Calculated properties

[PBEsol] alpha-PtTi, +4.5% strain applied along the [001] axis: D(E) averaged from about 0.2 eV below to about 0.2 eV above EF = 0.967 states/eV per atom, average Fermi velocity = 3.395 10⁵ m/s, strain energy Es = 22.51 meV/atom, axial stress under uniaxial loading (tensile positive) = 10.05 GPa
[HSE06] AsCu3Te4 (No. 121), uniaxial [100] strain of +2%, laterally clamped: D(E) averaged from about 0.2 eV below to about 0.2 eV above EF = 0.148 states/eV per atom
[rev-vdW-DF2] Au3Zn2 (No. 71): D(E) averaged from about 0.2 eV below to about 0.2 eV above EF = 0.246 states/eV per atom
[rev-vdW-DF2] Ba2AgCuAl6 (R-3m): D(E) averaged from about 0.2 eV below to about 0.2 eV above EF = 0.344 states/eV per atom